CeOTe in P3m1, +0.8% biaxial strain in the (11-20) plane | PBE | atomic volume 25.7 Å³ per atom